DFT results

r²SCAN run on non-crystalline In-Zn oxide of metal composition In:Zn = 5:1, In atom (neighbours O at 2.03, 2.04, 2.15 and 2.17 Å; nearest metal In at 3.07 Å; 2.57 Å from the defect) at an O vacancy (charge +1; the missing O was bonded to 2 In and 1 Zn; nearest metals In at 1.6 Å, Zn at 2.1 Å, In at 2.5 Å, In at 2.6 Å and Zn at 2.7 Å) (remark: a learned potential made the glass; it may ionize in a larger cell; this form is never the stable one in HSE06) finished: net s spin on the atom (in its PAW sphere) = 0.013 electrons, net p spin on the atom (in its PAW sphere) = 0.009 electrons, net d spin on the atom (in its PAW sphere) = 0.005 electrons
HSE06 on r2SCAN geometries run on amorphous In-Zn oxide (In:Zn = 1:3), O atom (neighbours Zn at 2.01 Å (which has 4 O), Zn at 2.03 Å (4 O), In at 2.20 Å (5 O), In at 2.32 Å (6 O); 3.14 Å from the defect) at an O vacancy (charge +1; the missing O was bonded to 4 Zn; nearest metals Zn at 1.9 Å, Zn at 2.1 Å, Zn at 2.3 Å, Zn at 2.4 Å and Zn at 3.4 Å) (remark: a learned potential made the glass; the structure isn't a minimum in HSE06; it may ionize in a larger cell; this form is never the stable one in HSE06) finished: net s spin on the atom (in its PAW sphere) = 0.004 electrons, net p spin on the atom (in its PAW sphere) = 0.026 electrons
r²SCAN run on low-density amorphous InGaZnO4 (5.24 g/cm³), O atom (neighbours Ga at 2.00 Å (which has 5 O), Ga at 2.02 Å (4 O), In at 2.25 Å (4 O), In at 2.27 Å (3 O); 3.01 Å from the defect) at an O vacancy holding one H (charge 0; as H on metal; the missing O was bonded to 2 In and 2 Zn; nearest metals In at 1.8 Å, In at 2.2 Å, Zn at 2.3 Å, Zn at 2.5 Å and Ga at 4.0 Å) (remark: a learned potential made the glass; this form is never the stable one in HSE06) finished: net s spin on the atom (in its PAW sphere) = 0.015 electrons, net p spin on the atom (in its PAW sphere) = 0.088 electrons
LAK on r2SCAN geometries run on non-crystalline Ga-Zn oxide of metal composition Ga:Zn = 1:2, Ga atom (neighbours O at 1.79, 1.83 and 1.88 Å; nearest metal Zn at 3.03 Å; 1.58 Å from the defect) with the most spin in its sphere at an O vacancy (charge +1; the missing O was bonded to 1 Ga and 3 Zn; nearest metals Ga at 1.6 Å, Zn at 2.0 Å, Zn at 2.2 Å, Zn at 2.3 Å and Zn at 3.2 Å) (remark: a learned potential made the glass; this form is never the stable one in HSE06) finished: net s spin on the atom (in its PAW sphere) = 0.090 electrons, net p spin on the atom (in its PAW sphere) = 0.110 electrons, net d spin on the atom (in its PAW sphere) = 0.007 electrons
HSE06 on r2SCAN geometries run on amorphous In-Ga-Zn oxide (In:Ga:Zn = 1:3:6), In atom (neighbours O at 2.09, 2.13, 2.14, 2.23 and 2.26 Å; nearest metal Zn at 3.26 Å; 2.48 Å from the defect) at an O vacancy (charge +1; the missing O was bonded to 1 In, 2 Ga and 1 Zn; nearest metals Ga at 1.7 Å, Zn at 1.9 Å, In at 2.5 Å, Ga at 2.7 Å and Ga at 3.0 Å) (remark: a learned potential made the glass; it may ionize in a larger cell; this form is never the stable one in HSE06) finished: net s spin on the atom (in its PAW sphere) = 0.019 electrons, net p spin on the atom (in its PAW sphere) = 0.002 electrons, net d spin on the atom (in its PAW sphere) = 0.003 electrons
r²SCAN run on amorphous 1:3:2 indium-gallium-zinc oxide, Zn atom (neighbours O at 1.89, 1.97 and 2.01 Å; nearest metal In at 2.77 Å; 4.78 Å from the defect) with the most spin in its sphere at an O vacancy holding one H (charge 0; as H on metal; the missing O was bonded to 1 In, 1 Ga and 2 Zn; nearest metals Ga at 1.6 Å, Zn at 1.9 Å, In at 2.6 Å, Zn at 2.6 Å and Zn at 3.6 Å) (remark: a learned potential made the glass; it may ionize in a larger cell; this form is never the stable one in HSE06) finished: net s spin on the atom (in its PAW sphere) = 0.083 electrons, net p spin on the atom (in its PAW sphere) = 0.063 electrons, net d spin on the atom (in its PAW sphere) = 0.002 electrons
LAK on r2SCAN geometries run on non-crystalline In-Ga oxide of metal composition In:Ga = 1:2, O atom (neighbours Ga at 1.82 Å (which has 4 O), Ga at 1.88 Å (4 O), In at 2.15 Å (4 O); 2.83 Å from the defect) at an O vacancy (charge +1; the missing O was bonded to 1 In and 3 Ga; nearest metals Ga at 2.1 Å, In at 2.1 Å, Ga at 2.2 Å, Ga at 2.4 Å and Ga at 3.2 Å) (remark: a learned potential made the glass; it may ionize in a larger cell; this form is never the stable one in HSE06) finished: net s spin on the atom (in its PAW sphere) = 0.011 electrons, net p spin on the atom (in its PAW sphere) = 0.051 electrons
LAK on r2SCAN geometries run on non-crystalline In-Zn oxide of metal composition In:Zn = 1:2, O atom (neighbours Zn at 1.94 Å (which has 5 O), In at 2.06 Å (5 O), In at 2.17 Å (4 O), Zn at 2.29 Å (5 O); 3.17 Å from the defect) at an O vacancy (charge +1; the missing O was bonded to 2 In and 2 Zn; nearest metals In at 1.7 Å, Zn at 2.2 Å, Zn at 2.5 Å, In at 2.6 Å and Zn at 2.9 Å) (remark: a learned potential made the glass; it may ionize in a larger cell; this form is never the stable one in HSE06) finished: net s spin on the atom (in its PAW sphere) = 0.005 electrons, net p spin on the atom (in its PAW sphere) = 0.081 electrons
r²SCAN run on non-crystalline Ga-Zn oxide of metal composition Ga:Zn = 1:5, H atom (neighbours Ga at 1.60 Å (which has 3 O), Zn at 2.14 Å (4 O), Zn at 2.25 Å (3 O); nearest O at 2.59 and 2.68 Å) at an O vacancy holding one H (charge 0; as H on metal; the missing O was bonded to 1 Ga and 3 Zn; nearest metals Ga at 1.7 Å, Zn at 2.2 Å, Zn at 2.3 Å, Zn at 2.7 Å and Zn at 3.3 Å) (remark: a learned potential made the glass; it may ionize in a larger cell; this form is never the stable one in HSE06) finished: net s spin on the atom (in its PAW sphere) = 0.003 electrons
HSE06 on r2SCAN geometries run on amorphous In-Ga-Zn oxide (In:Ga:Zn = 1:1:4), O atom (neighbours Ga at 1.81 Å (which has 3 O), Zn at 1.99 Å (4 O), In at 2.11 Å (6 O); 2.96 Å from the defect) at an O vacancy (charge +1; the missing O was bonded to 1 Ga and 2 Zn; nearest metals Zn at 1.8 Å, Ga at 1.9 Å, Zn at 2.3 Å, Zn at 3.5 Å and Zn at 3.6 Å) (remark: a learned potential made the glass; this form is never the stable one in HSE06) finished: net s spin on the atom (in its PAW sphere) = 0.007 electrons, net p spin on the atom (in its PAW sphere) = 0.085 electrons
HSE06 on r2SCAN geometries run on amorphous Ga-Zn oxide (Ga:Zn = 1:1), Zn atom (neighbours O at 1.91, 1.94 and 1.97 Å; nearest metal Ga at 2.91 Å; 1.96 Å from the defect) at an O vacancy (charge +1; the missing O was bonded to 2 Ga and 1 Zn; nearest metals Ga at 1.8 Å, Zn at 2.0 Å, Ga at 2.7 Å, Ga at 3.5 Å and Ga at 3.6 Å) (remark: a learned potential made the glass; this form is never the stable one in HSE06) finished: net s spin on the atom (in its PAW sphere) = 0.013 electrons, net p spin on the atom (in its PAW sphere) = 0.019 electrons, net d spin on the atom (in its PAW sphere) = 0.008 electrons
LAK on r2SCAN geometries run on non-crystalline In-Ga oxide of metal composition In:Ga = 3:1, In atom (neighbours O at 2.05, 2.13, 2.13, 2.22 and 2.29 Å; nearest metal Ga at 3.27 Å; 2.25 Å from the defect) at an O vacancy (charge +1; the missing O was bonded to 4 In; nearest metals In at 2.2 Å, In at 2.3 Å, In at 2.3 Å, In at 2.4 Å and In at 3.6 Å) (remark: a learned potential made the glass; it may ionize in a larger cell; this form is never the stable one in HSE06) finished: net s spin on the atom (in its PAW sphere) = 0.017 electrons, net p spin on the atom (in its PAW sphere) = 0.014 electrons, net d spin on the atom (in its PAW sphere) = 0.007 electrons